Computed values

Crystal; Symmetry; System; Theory; Remark; Result
lithium antimonate (LiSbO3); R3c, no. 161; -; r2SCAN+rVV10; -; "density ρ 5.79 g/cm^3; E_hull (compound itself excluded from the hull) 14 meV per atom; cohesive energy 4.49 eV per atom"
CaGa3; I41/amd; wavelength: 633, thickness: 10; r2SCAN+rVV10, from the optical spectrum; -; ħω_p (Drude) 4.48 eV
TiTaN3; R3c; -; r²SCAN; without LO-TO splitting; ω_max(Γ) 855 cm⁻¹
scheelite-type BaWO4; I41/a; temperature: 300; Boltzmann equation in PET-MAD, on a structure that the potential relaxed and DFT didn't; -; "off-diagonal share of the lattice thermal conductivity at room temperature in an MLIP-based BTE calculation 8 %; proportion of heat-carrying phonon scattering due to 4-phonon interactions at room temperature (Peierls-Boltzmann equation, machine-learning force field) 11 %; Λ at κ_cum/κL = 0.5 (MLP-based phonon BTE, 300 K) 17.1 nm"
TlSc3N; Pm-3m, no. 221; -; GGA-PBEsol; -; room-temperature resistivity 20.3 μΩ cm
Nb6CdSb; Pm-3; -; r²SCAN; -; atomic volume 18.5 Å^3/atom
PtKB; P-6m2, no. 187; -; r2SCAN, from the optical spectrum; -; ħω_p (Drude) 5.70 eV
NbScCa2O6; R3, no. 146; -; LDA; -; E_f -3.49 eV per atom